HSE06 hybrid DFT predicts that substitutional magnesium neighboring substitutional arsenic in diamond (carbon) (charge-state-specific ground-state geometry) has an Ω_rel at q = 0 of 18.4 Å³, a slope of the defect formation energy versus biaxial strain in the (001) plane (tensile positive) for charge state 0 of -952 meV/%, a dE_f/dε for uniaxial stress ∥ [110] (ε > 0 in tension, q = 0, min. over orientations) of -618 meV/% and a rate of change of the formation energy with uniaxial-stress tensile strain along [110], q = 0, highest value over orientations of -325 meV/%.

DFT (PBEsol) predicts that a phosphorus interstitial defect in beta-silicon nitride in No. 176 (in the lowest-energy configuration along its migration path) (remark: not checked against measurements) has a ΔV_rel (q = -1, EF = EV) of 4.1 Å³ and a trace of the relaxation volume tensor for q = -1, EF at the CBM of 1.9 Å³.

r2SCAN meta-GGA predicts that S trapped at a vacancy of Al in Al₃Sc (scandium trialuminide) in No. 221 (S coordinated by 8 Al and 4 Sc) (remark: rough, from a coarse k-mesh) has a defect relaxation volume of 2.4 Å³.

DD-r2SCAN predicts that a substitutional magnesium impurity at the tin site in tetragonal rutile stannic oxide (charge-state-specific ground-state geometry) (remark: not checked against measurements) has a ΔV_rel (q = -2, EF = EV) of 1.8 Å³, a trace of the relaxation volume tensor for q = -2, EF at the CBM of -15.5 Å³, a change in formation energy per unit tensile biaxial strain in the (001) plane for charge state -2 with the Fermi level at the valence band maximum of -54 meV/% and a strain coefficient of the formation energy for uniaxial stress along [100], tension positive, charge state q = -2, EF = VBM of -11 meV/%.